Computed values

According to LDA, Ba₅Ti₄O₁₃ [Fmm2, No. 42] (remark: the same calculation in r2SCAN+rVV10 missed its lab check; functionals disagree over twofold along one direction; the cell is polar, so this may be a frozen ferroelectric's response) has a static relative permittivity (at 0 K) of 86.2. At the r²SCAN+rVV10 level, the reaction NH3(g) + CH3* → NH2* + CH4(g) (exchange with a surface group; the molecule's H atom bonds to the surface group's C atom, and the rest of the molecule stays on the surface) at a surface Ga atom on otherwise clean GaN(10-10), strained by −1.5% in its plane (a neighbouring N bears H, 1.28 nm² cell) (remark: the saddle covers only a later part of the step) shows a qB(reacting Ga, TS) of 1.71 e, a qB(reacting C, TS) of -0.44 e, a qB(reacting N, TS) of -1.26 e and a qB(reacting H, TS) of 0.37 e. At the r²SCAN molecular dynamics level, one impact of a neutral 50 eV Xe atom on adsorbate-free monoclinic HfO₂(1̄11) (incident along the normal, on a line that passes 0.80 Å from O 1.2 Å below the top and 1.59 Å from Hf 1.2 Å below the top, slab at 0 K, depths below the host's highest atom, negative above it) (remark: one trajectory, not a mean) shows a PE gain (t = 45.7 fs) of 19.58 eV, a PE gain (t = 51.6 fs) of 18.68 eV, a PE gain (t = 126.6 fs) of 30.65 eV, a PE gain (t = 252.4 fs) of 28.91 eV, a PE gain (t = 404.6 fs) of 18.80 eV and a PE gain (t = 494.6 fs) of 16.10 eV. According to rev-vdW-DF2, Ir(hfac)(CO)₂* → Ir(CF₃C(O)CC(CF₃)O)(CO)₂* + H* on Ir(111) with 4.3 C₂H₅ nm⁻² preadsorbed (1.61 nm² cell, hfac: hexafluoroacetylacetonate) (remark: the barrier may be too high, as the path starts above the reactants' lowest state) has a C-H bond length in the transition state (breaking bond) of 1.50 Å, a TS imaginary mode frequency with a frozen slab (absolute value) of 1047 cm⁻¹, a net charge on the adsorbate at the saddle point (Bader partitioning) of -0.86 e and a ZPE correction to the forward barrier of -0.23 eV. At the PBEsol on rescaled r²SCAN geometries level, a carbon interstitial in TiN [Fm3̄m, No. 225] (most stable site, C taken from diamond) (remark: not checked against measurements) shows a heat of solution without zero-point correction of 5.74 eV. At the DD-r²SCAN level, aluminum replacing titanium in anatase (TiO₂) (net spin 1 μB at charge 0 and 0 μB at charge -1) (remark: the same atoms are lower as another defect; the host also self-traps holes; such values missed their lab check) shows a vertical absorption energy for exciting a valence band electron to the defect at charge 0 of 2.57 eV. At the HSE06-D3(BJ)//r²SCAN+rVV10 with a ωB97M-V cluster correction level, the reaction NH2* + aniline → NHPh* + NH3 (surface group's replacement) on β-Si3N4(0001) with 6.0 NH2 and 6.0 NH per nm² (1.50 nm² cell) (remark: not checked against measurements) shows an Ea (from the adsorbed state) of 2.17 eV, an energy of the transition state with respect to the infinitely separated reactants of 1.56 eV, an activation barrier for the reverse reaction, starting from the adsorbed products of 1.69 eV and a largest energy rise from any state to any later state along the reaction coordinate, including product desorption of 2.17 eV. At the GGA-PBEsol level, Ce-substituted ZrO₂ with the tetragonal P42/nmc structure and an Ce cation fraction of 6.25% (clamped to the polar phase's (001) plane at +2% biaxial strain, in its own lowest orientation, one quasi-random Zr30Ce2O64 cell) (remark: the same calculation in r2SCAN+rVV10 missed its lab check; the tetragonal cell is distorted, and is tetragonal only on average) shows a total energy relative to the ferroelectric orthorhombic (Pca2_1) film of -27.0 meV per formula unit. According to DD-r²SCAN, the magnesium–titanium complex (Mg_Hf–Ti_Hf) in HfZrO₄ [Pc, No. 7] (an ordered alloy, in its lowest form at each charge) (remark: the pair may not be bound; the supercell may bias an open shell's anisotropy; not checked against measurements) has a lowest eigenvalue of the elastic dipole tensor in charge state -3, with the Fermi level at the VBM (positive for lattice expansion) of -2.2 eV, a middle principal elastic dipole moment at charge -3, Fermi level at VBM (sign convention: positive expands the crystal) of 7.1 eV and a largest elastic dipole eigenvalue at charge -3, Fermi energy at the valence-band maximum (positive if the lattice expands) of 8.4 eV. According to binary-encounter-Bethe (BEB) theory on G0W0 levels//ωB97X-D3(BJ), gaseous Rh(Me-amd)(CO)2 (name: dicarbonyl(N,N'-dimethylacetamidinato)rhodium) (remark: not checked against measurements) has a Maxwell-averaged electron ionisation rate coefficient ⟨σv⟩ at Te = 2 eV of 1.2e-15 m³/s, a Maxwell-averaged electron ionisation rate coefficient ⟨σv⟩ at Te = 3 eV of 7.6e-15 m³/s, a Maxwell-averaged electron ionisation rate coefficient ⟨σv⟩ at Te = 5 eV of 4.2e-14 m³/s and a Maxwell-averaged electron ionisation rate coefficient ⟨σv⟩ at Te = 10 eV of 2e-13 m³/s. According to r²SCAN, AlSb (F-43m) with Se on 6.25% of the Sb sites (1.1×10²¹ cm⁻³) (periodic array of neutral dopants, at the undoped r2SCAN+rVV10 lattice, site symmetry -43m) (remark: not checked against measurements) has an average first-shell distance around selenium of 2.606 Å, a distance of Se from the ideal lattice position of 0.00 Å and a ⟨dNN⟩ of the replaced atom in the pure host of 2.667 Å. According to r²SCAN, an O atom (bonded to 3 Ga; 3.60 Å from the defect) at an O vacancy (charge +2; the missing O was bonded to 1 In and 2 Ga; nearest metals In at 2.3 Å, Ga at 2.5 Å, Ga at 2.9 Å, Ga at 3.1 Å and Ga at 3.3 Å) in non-crystalline In-Ga oxide of metal composition In:Ga = 1:5 (remark: such values missed their lab check; a learned potential made the glass; includes a lasting rearrangement of the glass) has a ¹⁷O C_Q of 6.05 MHz and an EFG tensor asymmetry of 0.43. According to r²SCAN on r²SCAN+rVV10 geometries, a surface O atom (bonded to Ru, and to W of the adsorbate; 0.9 Å above the adsorbate-free surface's top heavy atom) beside the adsorbed product of the step WF6 → WF5* + F* on Ru(0001) with one hcp-bound O atom per four top-layer Ru atoms (2×2 periodicity) (coverage 0.99 per nm²) (remark: the product may have lower forms) has a ground-state q_Bader(O) of -0.94 e and a Bader charge of O with the core hole (hole charge included) of -0.65 e. According to one-shot HSE06 on r²SCAN+rVV10 orbitals and geometries, an M-phase (P21/c) ZrO₂ (001) film with 6 layers of metal ions and vacuum on both sides (2×1 cell, bare, doped with 1 Sn for Zr per 54 Å² cell, dopants in the second cation layer) (remark: the same calculation in r2SCAN+rVV10 missed its lab check) has a segregation energy from the film's middle (negative if favorable) of -0.084 eV per Sn. According to HSE06-D3(BJ)//r²SCAN+rVV10, the reaction O-Cr(acac)2* + H2O → O-Cr(OH)(acac)* + Hacac (co-reactant's ligand exchange; following O-H* + Cr(acac)3 → O-Cr(acac)2* + Hacac; the grafted Cr is bonded to one O and one OH of the surface) on silanol-terminated SiO₂(101) in the α-cristobalite structure, αOH = 4.9 OH/nm² (single silanols only) (1.63 nm² cell) (remark: not checked against measurements) has an E_ads before reaction (negative = bound) of -0.82 eV, a reaction energy ΔE, separated reactants → separated products of 1.98 eV, a reaction energy from separated reactants to separated products, best site found of 1.48 eV, a reaction energy ΔE, separated reactants → adsorbed products (before desorption) of 0.29 eV and a desorption energy E_des (gaseous product) of 1.70 eV. At the r²SCAN on HSE06 geometries level, fluorine replacing carbon complexed with vanadium replacing silicon in 4H-SiC [P6₃mc, No. 186] (4H polytype, charge -1, spin 3/2, on the hexagonal site of Si and the quasi-cubic site of C, about Cs symmetry, nucleus: C with 3 Si at 1.84 Å and 1 V at 2.04 Å, 2.04 Å from the atom with the most spin) (remark: in a test radical the isotropic part was over 25% off the all-electron value) shows a ¹³C Fermi contact term a of -9.20 MHz and a ¹³C anisotropic hyperfine parameter b (A∥ = a + 2b) of -0.35 MHz. According to HSE06 on r²SCAN+rVV10 geometries, Y,H-codoped monoclinic HfO₂ (P21/c) with Y on 3.12% of cation sites and H on 1.56% of anion sites (stress-free, one quasi-random Hf31YO63H cell) (remark: not checked against measurements) has a highest occupied electronic level measured from that of the polar Pca2_1 structure, with energies lined up at the anions of 0.03 eV and a lowest unoccupied level relative to that of the polar Pca21 phase, aligned at the anions of -0.21 eV. At the r²SCAN molecular dynamics level, one impact of a neutral 50 eV Ar atom on Si(100)-(2×1), with one Br on each dimer atom (incident at 30° from the normal, on a line that passes 1.79 Å from Br 2.1 Å above the top and 1.40 Å from Si at the top, slab at 0 K) (remark: not checked against measurements; one trajectory, not a mean) shows an exit energy of the reflected Ar of 1.62 eV, an Ar energy retention on reflection of 3.2 %, a kinetic energy of the Br ejected from the front of 1.89 eV, an exit angle of the Br ejected from the front (from the normal) of 49 degrees, an Ar reflection angle (from the surface normal) of 18 degrees and an angle between the incident and final velocities of the scattered Ar of 148 degrees. According to r²SCAN+rVV10, one H2 molecule in Na₂Si₂O₅ in the amorphous state (at one cell's bottleneck, in a ring of 2 Na, 3 Si and 5 O atoms, centred 1.74 Å from the nearest atom of the undisturbed glass, closest contact H to O 2.01 Å, at the transition state) (remark: a learned potential made the glass; bonds of the glass change) has a highest harmonic normal-mode frequency of the gas species with the glass network fixed of 4330 cm⁻¹, a harmonic vibrational frequency of the guest's 2nd highest mode with the glass atoms frozen of 770 cm⁻¹, a 3rd largest harmonic wavenumber of the guest species with the host immobilized of 710 cm⁻¹, a 4th highest harmonic frequency of the guest (host atoms fixed) of 580 cm⁻¹ and a 5th highest harmonic frequency of the guest (host atoms fixed) of 370 cm⁻¹. According to GGA-PBEsol, the band of the antisymmetric C-H stretch of CH3 bonded to Si (the higher in wavenumber of 2 such; 2 modes per cell) at the reacting site after the step O-H* + O-SiMe2(NMe2)* → (O)2SiMe2* + HNMe2 (earlier: SiMe2(NMe2)2 binds at O-H and loses NMe2 as HNMe2) on hydroxylated α-Al₂O₃(0001) slab bearing 15.3 bridging OH per square nanometer of surface (1.4 nm² cell) (remark: such values missed their lab check in r2SCAN+rVV10; the product may have lower forms) has an intensity-weighted mean harmonic frequency of 3072 cm⁻¹. According to rev-vdW-DF2 with spin-orbit coupling, single-layer SnS₂ stacked on polar single-layer Al₂Se₃ with the α-In₂Se₃ structure (1×1 on 1×1 cells, the polar layer strained to fit, the polar layer's dipole towards SnS2, which lies on its fourfold side) (remark: not checked against measurements; rough, as the gap is nearly or fully closed) has a VBM at Γ relative to the vacuum level above of -5.395 eV, a proportion of the valence-band-edge state localised in layer 1 from the bottom of 100 %, a proportion of the valence-band-edge state localised in layer 2 from the bottom of 0.00 %, a CBM energy at the M point referenced to the top-surface vacuum level of -5.473 eV, a fraction of the CBM probability density in layer 1 from the bottom of 3 % and a fraction of the CBM probability density in layer 2 from the bottom of 97 %. At the r²SCAN level, Ge migration by the interstitial mechanism in zinc-blende AlAs [F-43m] (path: the lowest for long-range travel, charge +2) (remark: not checked against measurements) shows a lowest principal component of the activation elastic dipole tensor, transition state minus the orientation average of the ground state (positive if the crystal expands) of -3.3 eV, an intermediate principal component of the activation elastic dipole, saddle point minus orientation-averaged ground state (positive if it expands the crystal) of 6.9 eV and a maximum eigenvalue of the elastic dipole difference P_saddle − ⟨Pgs⟩, with ⟨ ⟩ the average over orientations (positive = expansive) of 6.9 eV. According to rev-vdW-DF2//r²SCAN+rVV10, the ligand transfer F* + BCl3 → Cl* + BFCl2, which hands Cl to a top Sc atom (originally bonded to 5 F; already with 2 Cl in place of as many F) on 5-fold site on the ScF₃(100) surface (1.62 nm² cell) (remark: r2SCAN+rVV10 missed its lab check on barriers; a higher saddle may lie on the way; other bonds change too; the saddle covers only a later part of the step) has an intrinsic activation energy (relative to the adsorbed reactant) of 0.25 eV, an ETS relative to the separated reactants of -0.74 eV and a maximum energy climb along the path through desorption, from any state to a later one of 1.01 eV. According to r²SCAN, an In atom (bonded to 5 O at 2.07 to 2.32 Å) in non-crystalline In-Zn oxide of metal composition In:Zn = 5:1 (defect-free, quenched sample 6) (remark: such values missed their lab check, which had only other elements; a learned potential made the glass) has a QCC C_Q for In-115 of -247 MHz and an EFG tensor asymmetry of 0.69.